First-principles data

NbNi<sub>2</sub>Al<sub>5</sub> (space group I4/mmm); MACE-MPA-0 (machine-learned potential); volume: 14 Å³ per atom